Calculated properties

We ran DFT (r2SCAN) on Re substituting for Al in V3Al in Pm-3n (1 in 8) and found that its average DOS within approximately ±0.4 eV of the Fermi level is 1.272 states/eV per atom. We ran MS-B86bl on neutral hydrogen at an interstitial site (H_i) in MoSn2 in I4/mcm, no. 140 (supercell of 24 atoms) and found that its average DOS within approximately ±0.4 eV of the Fermi level is 0.438 states/eV per atom. When a neutral aluminum-on-tantalum antisite (Al_Ta) (next to 3 Al, 3 Fe, 9 Mn and 1 Ta) in Ta3Mn7FeAl in P3m1, no. 156 (supercell of 36 atoms) is calculated with r²SCAN+rVV10, the average DOS within approximately ±0.4 eV of the Fermi level is 0.897 states/eV per atom, the near-E_F spin polarization is 20.21 %, the total spin magnetic moment of the cell is 34.28 Bohr magnetons and the maximum site-projected spin moment is 2.306 Bohr magnetons. When ZnVAlO4 in Imma, no. 74 is calculated with DFT (r2SCAN), the average DOS within approximately ±0.4 eV of the Fermi level is 0.193 states/eV per atom, the near-E_F spin polarization is 100 % and the maximum site-projected spin moment is 1.643 Bohr magnetons. When a neutral gallium vacancy defect (Vac_Ga) in Ba3Ga2 in P4/mbm, no. 127 (supercell of 40 atoms) is calculated with r²SCAN+SOC, the average DOS within approximately ±0.4 eV of the Fermi level is 1.107 states/eV per atom. When tantalum replacing tungsten (Ta_W) in WAs2 in C2/m, no. 12 (dopant: Ta, 16.7%) is calculated with hybrid DFT (HSE06), the average DOS within approximately ±0.4 eV of the Fermi level is 0.330 states/eV per atom. We ran HSEsol on a neutral tellurium vacancy defect (Vac_Te) (site 3 of 4) in AuSn3Te4 in R3m, no. 160 (supercell of 32 atoms) and found that its average DOS within approximately ±0.4 eV of the Fermi level is 0.254 states/eV per atom. When tin replacing aluminum (Sn_Al) in YGaAl2 in P4/mmm, no. 123 (substituted fraction x = 1/16) is calculated with DFT (r2SCAN), the average DOS within approximately ±0.4 eV of the Fermi level is 0.329 states/eV per atom. When a neutral platinum self-interstitial (Pt_i) in La2Ir3PtSn4 in P-4m2, no. 115 (supercell of 30 atoms) is calculated with MS-PBEl, the average DOS within approximately ±0.4 eV of the Fermi level is 0.604 states/eV per atom. We ran DFT (r2SCAN) on Zr substituting for Nb (site 1 of 2) in Nb3W5Mo8 in Cmmm (11.1% Zr) and found that its average DOS within approximately ±0.4 eV of the Fermi level is 0.496 states/eV per atom. When palladium replacing ruthenium (Pd_Ru) in V5RuGe2 in P-4m2, no. 115 (substituted fraction x = 1/4) is calculated with DFT (r2SCAN), the average DOS within approximately ±0.4 eV of the Fermi level is 0.622 states/eV per atom. We ran DFT (PBEsol) on a neutral Mg vacancy in MgZr3Rh4 in R-3m (32-atom cell) and found that its average DOS within approximately ±0.4 eV of the Fermi level is 0.729 states/eV per atom. When copper replacing iron (Cu_Fe) (site 2 of 2) in MnFe4Ni15 in P4/mmm, no. 123 (dopant: Cu, 25%) is calculated with DFT (r2SCAN), the average DOS within approximately ±0.4 eV of the Fermi level is 0.629 states/eV per atom, the near-E_F spin polarization is -52.68 %, the total spin magnetic moment of the cell is 22.92 Bohr magnetons and the maximum site-projected spin moment is 3.632 Bohr magnetons. When a neutral tellurium self-interstitial (Te_i) in La2PTe in R3m, no. 160 (supercell of 28 atoms) is calculated with hybrid DFT (HSE06), the average DOS within approximately ±0.4 eV of the Fermi level is 0.361 states/eV per atom. When lead replacing titanium (Pb_Ti) in Ti3AlC in R-3m, no. 166 (substituted fraction x = 1/21) is calculated with hybrid DFT (HSE06), the average DOS within approximately ±0.4 eV of the Fermi level is 0.491 states/eV per atom. We ran hybrid DFT (HSE06) on a neutral niobium-on-zirconium antisite (Nb_Zr) (site 1 of 3) in Zr3Nb3C2N4 in P4mm, no. 99 (supercell of 48 atoms) and found that its average DOS within approximately ±0.4 eV of the Fermi level is 0.310 states/eV per atom.